Relaxed structures from a DFT study of the reaction O-SiH2(SiH3)* + O3 → O-SiH(SiH3)(OOOH)* (oxidant's insertion; following O-H* + Si3H8 → O-SiH2(SiH3)* + SiH4; the grafted Si is bonded to one O of the surface) on α-cristobalite SiO2(101) with 4.9 single silanols per nm²

They can include metastable forms and reference structures, such as a clean host or a free molecule. Learned potentials proposed many of the starting structures, and made any amorphous part.

A slab (H20O64Si34), relaxed in r2SCAN+rVV10 with the first 40 atoms held:
118
Lattice="12.8567 0 0 -2.0524 12.6918 0 0 0 25" pbc="T T F"
H 7.08 2.814 6
H 3.353 5.987 6
H -0.375 9.16 6
H 8.755 12.333 6
H 1.73 0.184 6.474
H 10.859 3.357 6.474
H 7.132 6.53 6.474
H 3.405 9.703 6.474
O 5.86 1.102 7.332
O 2.133 4.275 7.332
O 11.262 7.448 7.332
O 7.535 10.621 7.332
Si 6.589 2.542 7.355
Si 2.862 5.715 7.355
Si -0.866 8.888 7.355
Si 8.264 12.061 7.355
Si 2.254 0.294 7.843
O 9.266 0.518 7.774
Si 11.383 3.467 7.843
O 5.539 3.691 7.774
Si 7.656 6.64 7.843
O 1.812 6.864 7.774
Si 3.929 9.813 7.843
O 10.942 10.037 7.774
O 0 2.816 7.898
O 9.129 5.989 7.898
O 5.402 9.162 7.898
O 1.675 12.335 7.898
Si 5.232 0.017 8.345
O 2.383 1.84 8.29
Si 1.505 3.19 8.345
O 11.512 5.013 8.29
Si 10.634 6.363 8.345
O 7.785 8.186 8.29
Si 6.907 9.536 8.345
O 4.058 11.358 8.29
O 7.806 2.577 8.414
O 4.078 5.75 8.414
O 0.351 8.923 8.414
O 9.48 12.096 8.414
Si 9.108 1.722 8.846
O 10.409 2.677 8.864
Si 5.377 4.891 8.854
O 6.679 5.847 8.863
Si 1.648 8.064 8.853
O 2.953 9.018 8.865
Si 10.779 11.238 8.852
O -0.774 12.193 8.864
O 5.264 0.641 9.833
O 1.536 3.837 9.821
O 10.657 7.012 9.82
O 6.905 10.161 9.836
O 8.927 1.15 10.344
O 5.193 4.301 10.347
O 1.435 7.493 10.349
O 10.576 10.669 10.35
O 0.116 2.147 11.231
O 9.187 5.357 11.221
O 1.767 11.658 11.249
Si 4.6 0.385 11.277
Si 0.877 3.577 11.264
Si 9.985 6.766 11.26
O 5.481 8.517 11.312
Si 6.264 9.933 11.298
O 3.578 1.59 11.612
O -0.159 4.766 11.605
O 8.973 7.973 11.607
O 5.259 11.15 11.65
Si 9.427 1.386 11.864
Si 5.673 4.508 11.882
Si 1.93 7.669 11.881
Si 11.072 10.861 11.88
O 10.891 0.762 12.11
O 7.149 3.901 12.123
O 3.399 7.039 12.073
O -0.313 10.237 12.083
O 9.551 2.95 12.234
O 5.785 6.073 12.249
O 2.058 9.23 12.285
O -1.654 12.422 12.275
O 5.751 0.402 12.416
Si 12.439 1.118 12.371
O 2.041 3.6 12.387
Si 8.689 4.31 12.36
O 11.148 6.764 12.385
Si 4.929 7.436 12.394
O 7.444 9.968 12.406
Si 1.227 10.609 12.367
Si 3.354 2.726 12.748
Si -0.394 5.895 12.746
O 8.37 0.623 12.821
O 4.633 3.71 12.833
O 0.883 6.884 12.834
Si 8.756 9.09 12.763
O 10.036 10.075 12.839
Si 5.061 12.297 12.775
O -0.2 1.809 13.833
O 8.909 4.991 13.825
O 1.404 11.297 13.837
O 5.027 8.035 13.894
H 0.704 1.77 14.176
O 2.993 2.01 14.167
H 9.812 4.948 14.169
O -0.753 5.177 14.163
O 8.428 8.379 14.186
O 4.878 11.652 14.241
H 3.368 1.137 14.326
H -0.381 4.303 14.326
H 8.746 7.48 14.324
H 5.903 8.199 14.262
H 2.224 11.092 14.298
H 8.712 11.911 14.545
H 9.765 1.25 15.423
Si 5.76 11.41 15.624
Si 7.846 12.475 15.607
H 5.949 9.95 15.807
H 4.929 11.9 16.753
H 8.475 12.212 16.929

A slab (H20O67Si34), relaxed in r2SCAN+rVV10 with the first 40 atoms held:
121
Lattice="12.8567 0 0 -2.0524 12.6918 0 0 0 25" pbc="T T F"
H 7.08 2.814 6
H 3.353 5.987 6
H -0.375 9.16 6
H 8.755 12.333 6
H 1.73 0.184 6.474
H 10.859 3.357 6.474
H 7.132 6.53 6.474
H 3.405 9.703 6.474
O 5.86 1.102 7.332
O 2.133 4.275 7.332
O 11.262 7.448 7.332
O 7.535 10.621 7.332
Si 6.589 2.542 7.355
Si 2.862 5.715 7.355
Si -0.866 8.888 7.355
Si 8.264 12.061 7.355
Si 2.254 0.294 7.843
O 9.266 0.518 7.774
Si 11.383 3.467 7.843
O 5.539 3.691 7.774
Si 7.656 6.64 7.843
O 1.812 6.864 7.774
Si 3.929 9.813 7.843
O 10.942 10.037 7.774
O 0 2.816 7.898
O 9.129 5.989 7.898
O 5.402 9.162 7.898
O 1.675 12.335 7.898
Si 5.232 0.017 8.345
O 2.383 1.84 8.29
Si 1.505 3.19 8.345
O 11.512 5.013 8.29
Si 10.634 6.363 8.345
O 7.785 8.186 8.29
Si 6.907 9.536 8.345
O 4.058 11.358 8.29
O 7.806 2.577 8.414
O 4.078 5.75 8.414
O 0.351 8.923 8.414
O 9.48 12.096 8.414
Si 9.109 1.722 8.847
O 10.408 2.678 8.863
Si 5.378 4.892 8.857
O 6.679 5.848 8.864
Si 1.648 8.066 8.853
O 2.955 9.017 8.866
Si 10.777 11.237 8.852
O -0.774 12.189 8.865
O 5.265 0.631 9.837
O 1.533 3.835 9.822
O 10.659 7.009 9.821
O 6.918 10.163 9.831
O 8.938 1.147 10.344
O 10.546 10.666 10.343
O 5.193 4.326 10.362
O 1.435 7.508 10.355
O 0.114 2.14 11.232
O 9.174 5.359 11.22
Si 4.603 0.383 11.285
Si 0.873 3.571 11.265
Si 9.98 6.764 11.257
O 5.484 8.514 11.294
Si 6.27 9.933 11.286
O 1.748 11.669 11.265
O 3.593 1.602 11.605
O -0.162 4.762 11.607
O 8.973 7.975 11.598
O 5.26 11.148 11.618
Si 9.429 1.387 11.868
Si 5.662 4.519 11.903
Si 1.907 7.688 11.893
Si 11.062 10.848 11.868
O -0.327 10.205 12.025
O 10.89 0.763 12.133
O 7.14 3.921 12.148
O 3.383 7.068 12.097
O 9.542 2.954 12.231
O 5.761 6.085 12.297
O 2.036 9.242 12.325
O -1.654 12.409 12.261
O 5.761 0.398 12.419
Si 12.445 1.108 12.374
O 2.039 3.597 12.387
Si 8.686 4.315 12.366
O 11.138 6.755 12.387
Si 4.916 7.455 12.383
O 7.439 9.962 12.399
Si 1.193 10.624 12.378
Si -0.403 5.888 12.748
O 8.359 0.632 12.813
Si 3.348 2.719 12.752
O 4.621 3.716 12.847
O 0.869 6.882 12.835
Si 8.75 9.086 12.758
O 10.028 10.073 12.843
Si 5.073 12.284 12.753
O -0.179 1.794 13.834
O 8.92 4.997 13.828
O 1.348 11.353 13.818
O 5.018 8.121 13.875
H 0.726 1.75 14.175
O 2.98 1.985 14.158
H 9.827 4.956 14.165
O -0.767 5.17 14.164
H 5.905 8.294 14.219
O 8.396 8.364 14.17
O 4.964 11.565 14.193
H 3.343 1.104 14.312
H -0.373 4.31 14.346
H 8.736 7.476 14.323
H 1.778 10.834 14.518
H 3.621 9.093 14.694
O 2.844 9.345 15.244
H 5.493 2.095 15.435
H 7.906 2.211 15.592
Si 4.806 11.94 15.779
Si 6.687 1.561 16.137
O 3.343 11.341 16.328
O 3.45 9.866 16.407
H 5.904 11.261 16.501
H 6.584 1.837 17.59

A slab (H20O67Si34), relaxed in r2SCAN+rVV10 with the first 40 atoms held:
121
Lattice="12.8567 0 0 -2.0524 12.6918 0 0 0 25" pbc="T T F"
H 7.08 2.814 6
H 3.353 5.987 6
H -0.375 9.16 6
H 8.755 12.333 6
H 1.73 0.184 6.474
H 10.859 3.357 6.474
H 7.132 6.53 6.474
H 3.405 9.703 6.474
O 5.86 1.102 7.332
O 2.133 4.275 7.332
O 11.262 7.448 7.332
O 7.535 10.621 7.332
Si 6.589 2.542 7.355
Si 2.862 5.715 7.355
Si -0.866 8.888 7.355
Si 8.264 12.061 7.355
Si 2.254 0.294 7.843
O 9.266 0.518 7.774
Si 11.383 3.467 7.843
O 5.539 3.691 7.774
Si 7.656 6.64 7.843
O 1.812 6.864 7.774
Si 3.929 9.813 7.843
O 10.942 10.037 7.774
O 0 2.816 7.898
O 9.129 5.989 7.898
O 5.402 9.162 7.898
O 1.675 12.335 7.898
Si 5.232 0.017 8.345
O 2.383 1.84 8.29
Si 1.505 3.19 8.345
O 11.512 5.013 8.29
Si 10.634 6.363 8.345
O 7.785 8.186 8.29
Si 6.907 9.536 8.345
O 4.058 11.358 8.29
O 7.806 2.577 8.414
O 4.078 5.75 8.414
O 0.351 8.923 8.414
O 9.48 12.096 8.414
Si 9.108 1.721 8.848
O 10.408 2.678 8.863
Si 5.377 4.891 8.854
O 6.678 5.849 8.864
Si 1.65 8.067 8.855
O 2.955 9.018 8.864
Si 10.776 11.237 8.851
O -0.775 12.19 8.865
O 5.266 0.638 9.833
O 1.53 3.832 9.824
O 10.658 7.012 9.82
O 6.913 10.168 9.83
O 8.935 1.146 10.346
O 10.544 10.665 10.343
O 5.19 4.309 10.351
O 1.456 7.512 10.362
O 0.097 2.156 11.242
O 9.171 5.366 11.218
Si 4.592 0.395 11.275
Si 0.869 3.58 11.269
Si 9.976 6.771 11.256
O 5.473 8.535 11.3
Si 6.262 9.952 11.285
O 1.736 11.682 11.253
O 3.582 1.616 11.587
O -0.155 4.782 11.607
O 8.968 7.984 11.593
O 5.259 11.171 11.617
Si 9.42 1.388 11.872
Si 5.661 4.514 11.889
Si 1.911 7.713 11.904
Si 11.056 10.855 11.867
O -0.334 10.214 12.031
O 10.88 0.762 12.139
O 7.139 3.919 12.139
O 3.385 7.097 12.146
O 9.541 2.958 12.224
O 5.764 6.085 12.252
O 2.033 9.27 12.317
O -1.662 12.417 12.254
O 5.745 0.414 12.414
Si 12.434 1.114 12.379
O 2.033 3.601 12.394
Si 8.684 4.318 12.361
O 11.132 6.766 12.386
Si 4.933 7.457 12.382
O 7.434 9.975 12.397
Si 1.184 10.645 12.377
Si 3.347 2.724 12.747
Si -0.402 5.908 12.748
O 8.348 0.641 12.821
O 4.617 3.725 12.84
O 0.863 6.909 12.838
Si 8.743 9.095 12.751
O 10.022 10.08 12.843
Si 5.055 12.302 12.756
O -0.19 1.789 13.843
O 8.915 4.997 13.824
O 1.31 11.416 13.797
O 5.099 8.079 13.888
H 3.308 1.061 14.245
H 0.715 1.748 14.182
O 3.006 1.973 14.15
H 9.821 4.959 14.16
O -0.767 5.191 14.164
H 5.996 8.253 14.206
O 8.377 8.369 14.161
O 4.918 11.573 14.187
H 8.737 7.49 14.323
H -0.355 4.343 14.358
H 1.753 11.009 14.561
H 3.663 8.64 14.774
O 2.814 8.804 15.249
Si 4.47 11.738 15.749
H 6.173 0.465 16.009
O 2.983 10.997 16.012
O 3.213 9.557 16.348
H 6.47 9.43 16.497
Si 6.119 10.752 17.076
H 7.324 11.618 17.065
H 5.642 10.582 18.469

A slab (H20O67Si34), relaxed in r2SCAN+rVV10 with the first 40 atoms held:
121
Lattice="12.8567 0 0 -2.0524 12.6918 0 0 0 25" pbc="T T F"
H 7.08 2.814 6
H 3.353 5.987 6
H -0.375 9.16 6
H 8.755 12.333 6
H 1.73 0.184 6.474
H 10.859 3.357 6.474
H 7.132 6.53 6.474
H 3.405 9.703 6.474
O 5.86 1.102 7.332
O 2.133 4.275 7.332
O 11.262 7.448 7.332
O 7.535 10.621 7.332
Si 6.589 2.542 7.355
Si 2.862 5.715 7.355
Si -0.866 8.888 7.355
Si 8.264 12.061 7.355
Si 2.254 0.294 7.843
O 9.266 0.518 7.774
Si 11.383 3.467 7.843
O 5.539 3.691 7.774
Si 7.656 6.64 7.843
O 1.812 6.864 7.774
Si 3.929 9.813 7.843
O 10.942 10.037 7.774
O 0 2.816 7.898
O 9.129 5.989 7.898
O 5.402 9.162 7.898
O 1.675 12.335 7.898
Si 5.232 0.017 8.345
O 2.383 1.84 8.29
Si 1.505 3.19 8.345
O 11.512 5.013 8.29
Si 10.634 6.363 8.345
O 7.785 8.186 8.29
Si 6.907 9.536 8.345
O 4.058 11.358 8.29
O 7.806 2.577 8.414
O 4.078 5.75 8.414
O 0.351 8.923 8.414
O 9.48 12.096 8.414
Si 9.11 1.722 8.847
Si 10.777 11.237 8.85
O 10.409 2.679 8.863
Si 5.378 4.891 8.854
O 6.679 5.848 8.862
Si 1.649 8.062 8.85
O 2.95 9.022 8.866
O -0.773 12.188 8.866
O 5.222 0.628 9.846
O 1.533 3.85 9.812
O 10.67 7.023 9.814
O 6.918 10.168 9.83
O 8.954 1.151 10.348
O 5.203 4.3 10.347
O 1.447 7.465 10.337
O 10.554 10.659 10.341
O 0.173 2.135 11.243
O 9.213 5.36 11.208
Si 4.614 0.428 11.328
Si 0.894 3.585 11.262
Si 10.003 6.771 11.256
O 5.473 8.547 11.304
Si 6.276 9.948 11.293
O 1.767 11.707 11.38
O -0.168 4.753 11.606
O 8.987 7.973 11.604
O 5.286 11.178 11.63
O 3.617 1.64 11.701
Si 9.474 1.395 11.863
Si 5.71 4.535 11.87
Si 1.951 7.645 11.865
Si 11.073 10.836 11.862
O -0.321 10.169 12.024
O 10.937 0.77 12.116
O 7.18 3.91 12.103
O 3.424 7.03 12.066
O 9.589 2.962 12.225
O 5.84 6.107 12.202
O 2.059 9.211 12.25
Si 8.718 4.315 12.349
O -1.619 12.393 12.257
O 5.806 0.438 12.422
Si 12.493 1.101 12.377
O 2.067 3.658 12.365
O 11.167 6.772 12.38
Si 4.952 7.446 12.381
O 7.457 9.968 12.398
Si 1.203 10.568 12.369
Si -0.383 5.89 12.742
O 8.418 0.638 12.822
Si 3.378 2.816 12.801
O 0.906 6.865 12.825
Si 8.762 9.086 12.761
O 10.044 10.072 12.847
Si 5.107 12.316 12.763
O 4.67 3.784 12.854
O -0.131 1.766 13.845
O 8.932 5.005 13.811
O 5.059 8.023 13.888
O 1.351 11.18 13.882
H 0.781 1.768 14.172
O 2.961 2.229 14.25
H 9.828 4.945 14.171
O -0.75 5.196 14.168
H 5.938 8.189 14.247
O 8.432 8.366 14.18
O 4.969 11.633 14.22
H 8.718 7.453 14.296
H -0.319 4.363 14.387
H 0.988 10.651 14.598
H 3.602 1.774 14.82
H 8.575 12.011 14.799
H 2.505 12.339 14.882
H 9.785 1.546 15.28
O 4.563 0.406 15.502
Si 9.79 0.13 15.72
Si 5.56 11.94 15.721
O 6.712 0.483 16.408
H 5.377 10.69 16.488
O 3.289 12.662 16.592
H 10.351 0.039 17.092

A slab (H20O67Si34), relaxed in r2SCAN+rVV10 with the first 40 atoms held:
121
Lattice="12.8567 0 0 -2.0524 12.6918 0 0 0 25" pbc="T T F"
H 7.08 2.814 6
H 3.353 5.987 6
H -0.375 9.16 6
H 8.755 12.333 6
H 1.73 0.184 6.474
H 10.859 3.357 6.474
H 7.132 6.53 6.474
H 3.405 9.703 6.474
O 5.86 1.102 7.332
O 2.133 4.275 7.332
O 11.262 7.448 7.332
O 7.535 10.621 7.332
Si 6.589 2.542 7.355
Si 2.862 5.715 7.355
Si -0.866 8.888 7.355
Si 8.264 12.061 7.355
Si 2.254 0.294 7.843
O 9.266 0.518 7.774
Si 11.383 3.467 7.843
O 5.539 3.691 7.774
Si 7.656 6.64 7.843
O 1.812 6.864 7.774
Si 3.929 9.813 7.843
O 10.942 10.037 7.774
O 0 2.816 7.898
O 9.129 5.989 7.898
O 5.402 9.162 7.898
O 1.675 12.335 7.898
Si 5.232 0.017 8.345
O 2.383 1.84 8.29
Si 1.505 3.19 8.345
O 11.512 5.013 8.29
Si 10.634 6.363 8.345
O 7.785 8.186 8.29
Si 6.907 9.536 8.345
O 4.058 11.358 8.29
O 7.806 2.577 8.414
O 4.078 5.75 8.414
O 0.351 8.923 8.414
O 9.48 12.096 8.414
Si 9.109 1.721 8.847
Si 1.646 8.066 8.85
O 10.408 2.678 8.863
Si 5.378 4.89 8.854
O 6.677 5.851 8.864
O 2.955 9.014 8.867
Si 10.78 11.238 8.852
O -0.774 12.193 8.864
O 5.258 0.645 9.827
O 1.545 3.839 9.82
O 10.664 7.018 9.817
O 6.885 10.152 9.842
O 8.948 1.142 10.345
O 5.204 4.296 10.347
O 1.409 7.504 10.344
O 10.584 10.663 10.348
O 0.154 2.132 11.232
O 9.197 5.367 11.217
Si 4.628 0.394 11.286
Si 0.899 3.568 11.268
Si 10.002 6.771 11.262
Si 6.297 9.955 11.332
O 1.835 11.647 11.302
O 5.515 8.538 11.41
O 3.58 1.579 11.616
O -0.147 4.747 11.614
O 8.998 7.978 11.621
O 5.295 11.167 11.709
Si 9.473 1.391 11.857
Si 5.699 4.488 11.879
Si 1.936 7.648 11.865
Si -1.733 10.845 11.865
O 3.407 6.997 11.983
O -0.259 10.216 12.029
O 10.931 0.752 12.105
O 7.178 3.89 12.112
O 9.601 2.961 12.199
Si 8.718 4.305 12.349
O 5.805 6.057 12.25
O 2.094 9.193 12.325
O -1.605 12.406 12.26
O 5.811 0.483 12.382
Si 12.482 1.098 12.369
O 2.066 3.601 12.388
O 11.173 6.758 12.378
Si 4.917 7.393 12.384
O 7.509 10.001 12.399
Si 1.269 10.587 12.397
Si -0.379 5.88 12.749
O 8.422 0.656 12.836
Si 3.372 2.717 12.752
O 4.66 3.693 12.831
O 0.911 6.855 12.834
Si 8.803 9.103 12.774
O 10.102 10.064 12.843
Si 5.092 12.361 12.788
O -0.161 1.776 13.835
O 8.933 4.97 13.82
O 4.864 7.901 13.93
O 1.431 11.262 13.864
H 0.742 1.738 14.181
O 3.011 2.009 14.174
H 9.838 4.938 14.162
O -0.752 5.177 14.17
O 8.469 8.414 14.203
O 4.863 11.788 14.27
H 3.421 1.159 14.366
H -0.351 4.325 14.367
H 8.772 7.515 14.36
H 5.634 8.264 14.39
H 2.008 10.805 14.496
H 3.563 8.779 14.7
H 8.526 11.509 14.684
O 3.202 9.481 15.293
Si 5.501 11.454 15.734
H 9.877 0.838 15.807
Si 7.77 12.045 15.838
O 5.434 9.795 15.978
O 4.075 9.381 16.398
H 4.644 12.094 16.755
H 8.36 11.56 17.109
